Formula  System  Functional  ⟨S**2⟩ at r = 0.35 Å  ⟨S**2⟩ at r = 0.4 Å  ⟨S**2⟩ at r = 0.45 Å  ⟨S**2⟩ at r = 0.6 Å  ⟨S**2⟩ at r = 0.7 Å  ⟨S**2⟩ at r = 0.8 Å
isolated neutral N–Ca diatomic system  lowest-lying state found, unrestricted orbitals  scalar-relativistic r2SCAN  0.75  0.75  0.75  0.75  0.75  0.75